GGA-PBE run on TaTiSi₄ [Amm2, No. 38], (010) surface, 7.1 Å thin film finished: WF = 4.76 eV
RPBE run on Al₂CuAu [P2₁/m, No. 11], (100) surface, 12.4 Å thin film finished: WF = 4.11 eV
GGA-PBEsol run on LaCu2Si2 [I4/mmm], (100) surface, 8.2 Å film finished: WF = 3.93 eV
optB88-vdW run on ScVSi2 [Pmn21], (100) surface, 3.6 Å film finished: WF = 4.35 eV